{"formula": "bare W(110)", "case": "tris(dimethylamino)silane adsorbed on a full inhibitor layer of (dimethylamino)trimethylsilane (bound by SiMe3(NMe2) → SiC5H14N* + ½ H2; 2.0 per nm²), less one molecule per cell,, 1.48 nm² cell, gas at 10 Pa", "xc": "transition-state theory on rev-vdW-DF2//r2SCAN+rVV10", "remark": "not checked against measurements; with estimated vibrations", "log10(equilibrium coverage) of the molecularly adsorbed species at 250 °C, as a fraction of sites and with reactions neglected": -6.1}
{"formula": "Y₂Rh₃Sn₅", "sg": "#36", "case": "relaxed using the r2SCAN functional, a the shortest axis and b the longest", "xc": "r2SCAN + Boltzmann transport with a constant mean free path", "remark": "not checked against measurements", "three-axis-averaged transverse orbital Δρ/ρ(0) at Bℓ = 100 T nm (ℓ the mean free path) [%]": 3.6, "three-axis-averaged transverse orbital Δρ/ρ(0) at Bℓ = 1000 T nm (ℓ the mean free path) [%]": 80, "longitudinal orbital MR ratio [ρ(B) − ρ(0)]/ρ(0) at Bℓ = 100 T nm, three-axis mean [%]": 1.4, "longitudinal orbital MR ratio [ρ(B) − ρ(0)]/ρ(0) at Bℓ = 1000 T nm, three-axis mean [%]": 22}